Simulation summary

compound & space group & system & functional & remark & M$_{tot}$ per cell [μ_B] & largest on-site spin moment [μ_B] \\
\hline
S3 Se1 W2 & P3m1, No. 156 & H$_\text{i}^{0}$, 24 atoms per supercell & rev-vdW-DF2 & doubtful & 0.037 & 0.007 \\